Calculated properties

1. Ag2SF (space group Imma, orthorhombic): r²SCAN elastic constant (C12) 53.3 GPa
2. ordered Sr0.5Ca1.5Ge (space group Pmc21, orthorhombic), Mn-on-Ca substitution (Mn_{Ca}), site 2a at 0 0.33 0.37, in the growth that favours it most: r2SCAN with HSE06 band edges formation energy with Fermi level in mid gap 0.71 eV
3. MgGaAlTe2Se2 (space group C2, monoclinic): r2SCAN+rVV10 rms displacement at 298 K (Al, a) 0.110 Å, rms displacement at 298 K (Al, b) 0.106 Å, rms displacement at 298 K (Al, c) 0.116 Å, rms displacement at 298 K (Te, a) 0.111 Å, rms displacement at 298 K (Te, b) 0.118 Å, rms displacement at 298 K (Te, c) 0.108 Å
4. monoclinic HfO2 (space group P21/c), Ba on Hf's site next to C on O's site: HSE06 (remark: shallow levels aren't counted) lowest stable charge -4 e
5. CoCrN2 (space group I-42d, tetragonal): r2SCAN + SOC magnetic anisotropy constant 0.070 MJ/m³, magnetic anisotropy energy 0.0091 meV per magnetic atom, magnetic anisotropy field 0.64 T, magnetic hardness parameter 1.08, bound on the energy product 15 kJ/m³
6. PdPt2Al2 (space group P4/mbm, tetragonal): r²SCAN field gradient Vzz (Pt) -9.82 ×10²¹ V/m², field gradient's asymmetry (Pt) 0.89
7. rhombohedral lanthanum aluminate (space group R-3c, rhombohedral), H–Sr defect pair (H_{i}–Sr_{La}): HSE06 (remark: shallow levels aren't counted) highest stable charge 1 e, lowest stable charge -2 e
8. BaPtRuO6 (space group P312, trigonal): r²SCAN rms displacement at 298 K (Ba, c) 0.085 Å, rms displacement at 298 K (Ba, perpendicular to c) 0.108 Å, rms displacement at 298 K (Pt, c) 0.086 Å, rms displacement at 298 K (Pt, perpendicular to c) 0.069 Å, rms displacement at 298 K (Ru, c) 0.089 Å, rms displacement at 298 K (Ru, perpendicular to c) 0.071 Å